Calculated properties

* ordered Ge0.5Si0.5O2 [No. 14]: PBE shortest distance between two atoms 1.765 Å
* CaSiGe [No. 160]: PET-OMat-S (machine-learned potential) volume 23.5 Å³/atom
* AlInGa2O6 [R3]: r²SCAN energy of formation -2.28 eV/atom
* tin(IV) fluoride [No. 139], 2D sheet, 1-layer slab: r2SCAN+D3(BJ) mean distance to the nearest neighbour 1.950 Å, height between the outermost atoms 3.764 Å, lattice constant a 4.103 Å